Computed values

r²SCAN run on 4H-CSi, point defect Cl(i), 4H host, defect charge +1 finished: distance from Cl to C (the nearest C) = 1.67 Å, stretching force constant between Cl and C (the nearest C) = 23.7 eV/Å², distance from Cl to Si (the nearest Si) = 2.02 Å, stretching force constant between Cl and Si (the nearest Si) = 16.0 eV/Å², distance from Cl to C (the 2nd nearest C) = 2.24 Å, stretching force constant between Cl and C (the 2nd nearest C) = 7.2 eV/Å²